Simulation summary

| Compound | System | Method | Remark | Result |
|---|---|---|---|---|
| H adatom on clean NiAl(110) | coverage 1.08 per nm² | RPBE | - | min. d(H–Ni), adsorbate H to surface Ni 1.71 Å |
| a-HfO2 (6.7 OH/nm²) | tetrakis(dimethylamido)hafnium adsorbed on a full inhibitor layer of pyrrole (bound by pyrrole + OH* → C4H4N* + H2O; 3.3 per nm²), less one molecule per cell,, 1.19 nm² cell | r2SCAN+rVV10 | not checked against measurements; one patch of a glass that a learned potential made | adsorption energy of the intact molecule, negative when bound -1.20 eV |